Calculations on tetragonal barium iron niobate (P4/mmm, No. 123) (at p = 7.5 GPa) with r2SCAN yield a cell parameter a of 3.985 angstrom, a c-axis lattice parameter of 8.102 angstrom, a ρ of 6.704 g/cm3, an average nearest-neighbor distance of 2.125 angstrom and an average distance from the Fe site to its 6 nearest neighbors of 2.030 angstrom.